With HSE06, we obtain for H at an interstitial site near the interface between (1-100)-oriented 4H-SiC and its SiO2 overlayer (1.8 Å from interface 1 in a-SiO2, bonded to 1 O for q = +1 and to 1 O for q = -1) (remark: one site in one model; the H stays a proton, with its electrons on the stack's own atoms; this method missed its lab check; includes rebonding) a vertical charge transition level (charge 0 to +1) above the valence-band maximum of 4H-SiC of -0.09 eV, a reorganisation energy released in charge state +1 after vertical charge transition from 0 of 1.69 eV and a total mass-weighted displacement, +1/0 of 5.7 amu^½ Å.